When tetragonal Ta2W2Mo (I4mm, #107) (+3% uniaxial strain along [100]) is calculated with v2-sregTM, the density of states within about 0.2 eV of the Fermi level is 0.521 states/eV per atom. We ran PBEsol+D3(BJ) on Cu3AsSe4 (P-43m) (at 0.5 GPa) and found that its density of states within about 0.2 eV of the Fermi level is 0.358 states/eV per atom. We ran r2SCAN+SOC on Heusler ScPd2Sn (Fm-3m) (+3% uniaxial strain along [001]) and found that its density of states within about 0.2 eV of the Fermi level is 0.456 states/eV per atom and its mean Fermi velocity is 5.082 10⁵ m/s. When hexagonal LaPtSb (P6_3mc, #186) is calculated with r2SCAN, the density of states within about 0.2 eV of the Fermi level is 0.265 states/eV per atom, the Drude plasma energy (mean over directions) is 1.813 eV, the Drude plasma energy (in the basal plane) is 2.061 eV, the Drude plasma energy (along c) is 1.169 eV, the resistivity times mean free path, ρλ (mean over directions) is 65.08 10⁻¹⁶ Ω m² and the resistivity times mean free path, ρλ (in the basal plane) is 53.30 10⁻¹⁶ Ω m². When cubic Mo3Co (Pm-3n, #223) is calculated with HSE06, the density of states within about 0.2 eV of the Fermi level is 0.578 states/eV per atom, the spin polarisation near the Fermi level is -1.23 % and the largest spin moment on one atom is 2.248 μB. When trigonal ordered HfS0.5SeTe0.5 (P3m1, #156) (+0.75% uniaxial strain along [11-20]) is calculated with BEEF-vdW, the density of states within about 0.2 eV of the Fermi level is 0.221 states/eV per atom, the energy relative to the unstrained cell is 0.325 meV/atom and the uniaxial stress, positive in tension is 0.628 GPa. We ran HISS on tetragonal Ti2Rh (I4/mmm, #139) (-3.6% biaxial strain in the (001) plane, other dimensions held) (remark: doubtful: the average over energy may be far from the value at the Fermi level itself, and can even change the other way) and found that its density of states within about 0.2 eV of the Fermi level is 0.304 states/eV per atom. We ran r2SCAN on YBaCuFeO5 (P4mm) (+1% uniaxial strain along [001]) (remark: not the ground state) and found that its density of states within about 0.2 eV of the Fermi level is 0.109 states/eV per atom, its spin polarisation near the Fermi level is 33.26 %, its largest spin moment on one atom is 3.789 μB, its energy relative to the unstrained cell is 0.326 meV/atom and its uniaxial stress, positive in tension is 0.789 GPa. When orthorhombic Sr2Fe3O5 (Cmmm, #65) (on the lattice of Sr2Cu3O5) is calculated with PBEsol+U, the density of states within about 0.2 eV of the Fermi level is 0.103 states/eV per atom, the spin polarisation near the Fermi level is 31.57 % and the largest spin moment on one atom is 3.711 μB. We ran PBEsol on YB2 (Cmcm) and found that its density of states within about 0.2 eV of the Fermi level is 0.446 states/eV per atom, its Drude plasma energy (mean over directions) is 4.463 eV and its resistivity times mean free path, ρλ (mean over directions) is 12.77 10⁻¹⁶ Ω m². When tetragonal PdIn2 (I4/mcm, #140) is calculated with r2SCAN (remark: doubtful), the density of states within about 0.2 eV of the Fermi level is 0.354 states/eV per atom. We ran rev-vdW-DF2 on cubic HfRuRhGa (F-43m, #216) (+4.5% biaxial strain in the (001) plane, other dimensions held) and found that its density of states within about 0.2 eV of the Fermi level is 0.162 states/eV per atom, its mean Fermi velocity is 3.896 10⁵ m/s, its energy relative to the unstrained cell is 80.87 meV/atom and its mean in-plane stress, positive in tension is 17.20 GPa. We ran r2SCAN+SOC on cubic SrLaAgCu (F-43m, #216) (on the lattice of CaLaAgCu) and found that its density of states within about 0.2 eV of the Fermi level is 0.696 states/eV per atom and its mean Fermi velocity is 4.420 10⁵ m/s. We ran TM on cubic TiNbMoCu (F-43m, #216) (+0.5% biaxial strain in the (001) plane) and found that its density of states within about 0.2 eV of the Fermi level is 1.000 states/eV per atom and its mean Fermi velocity is 3.321 10⁵ m/s. We ran MS2 on orthorhombic AgSc2In (Pmmm, #47) and found that its density of states within about 0.2 eV of the Fermi level is 0.686 states/eV per atom and its mean Fermi velocity is 3.328 10⁵ m/s. When Hf2ZrGa3 (Cmmm) (+1.5% biaxial strain in the (001) plane) is calculated with HSE06, the density of states within about 0.2 eV of the Fermi level is 0.538 states/eV per atom, the energy relative to the unstrained cell is 5.150 meV/atom and the mean in-plane stress, positive in tension is 2.779 GPa. When tetragonal CrCu8 (I4/mmm, #139) is calculated with AM05, the density of states within about 0.2 eV of the Fermi level is 0.401 states/eV per atom, the spin polarisation near the Fermi level is -2.02 % and the largest spin moment on one atom is 3.230 μB. When tetragonal BaCaLa2Ir (P4/mmm, #123) is calculated with HSE06, the density of states within about 0.2 eV of the Fermi level is 0.624 states/eV per atom. When tetragonal NbMoPd (P4/nmm, #129) is calculated with HSE06, the density of states within about 0.2 eV of the Fermi level is 0.486 states/eV per atom, the shear modulus (Hill average) is 79.44 GPa, the Young's modulus (Hill average) is 213.6 GPa, the elastic constant C11 is 344.8 GPa, the elastic constant C12 is 194.0 GPa and the elastic constant C13 is 166.6 GPa. When orthorhombic Y2AgSn (Amm2, #38) is calculated with HSE06, the density of states within about 0.2 eV of the Fermi level is 0.495 states/eV per atom, the mean Fermi velocity is 3.480 10⁵ m/s, the shear modulus (Hill average) is 38.19 GPa, the Young's modulus (Hill average) is 96.01 GPa, the Poisson's ratio (Hill average) is 0.257 and the longitudinal speed of sound in a polycrystal is 4.314 km/s. When InGeTe2 (R-3m) (+1% uniaxial strain along [1-100]) is calculated with LDA (VWN), the density of states within about 0.2 eV of the Fermi level is 0.444 states/eV per atom and the mean Fermi velocity is 7.167 10⁵ m/s. When Ca2Cu2Sn (Cmmm) is calculated with HISS, the density of states within about 0.2 eV of the Fermi level is 0.351 states/eV per atom. When tetragonal CaFe2Si2 (I4/mmm, #139) (+1% uniaxial strain along [100]) is calculated with LDA, the density of states within about 0.2 eV of the Fermi level is 0.922 states/eV per atom, the spin polarisation near the Fermi level is -54.38 % and the largest spin moment on one atom is 1.359 μB. When orthorhombic Ta2WCN2 (Amm2, #38) is calculated with LDA, the density of states within about 0.2 eV of the Fermi level is 0.102 states/eV per atom.